Computed values

monoclinic NiAg2CuSn4 (space group No. 12) was studied in PBEsol, where its lowest Γ-point phonon frequency excluding acoustic modes (imaginary reported as negative) equals 55.93 1/cm.
monoclinic Pt2ZrTeSe5 (space group No. 8) was studied in PBEsol, where its ΔEf equals -0.6 eV atom⁻¹.